Computed values

Formula & Symmetry & Functional & Result \\
\hline
MnFe4Ir15 & No. 123 & DFT (r2SCAN) & states at the Fermi level 0.78 per eV per atom \\
Ca2Fe3Al9 & No. 15 & DFT (r2SCAN) & field gradient Vzz (Ca) -0.76 ×10²¹ V/m²; field gradient's asymmetry (Ca) 0.56; quadrupole coupling size (Ca) 0.750 MHz; highest NQR line (Ca) 0.155 MHz \\
Ba5Ca2 & No. 15 & DFT (r2SCAN) & nearest neighbours (Ca–Ca) 4.10 Å; nearest neighbours (Ba–Ba) 4.25 Å; nearest neighbours (Ba–Ca) 4.25 Å \\
BaCa3Rh & No. 1 & DFT (r2SCAN) & mean Bader charge (Ba) 0.79 e; mean Bader charge (Ca) 0.82 e; mean Bader charge (Rh) -3.27 e \\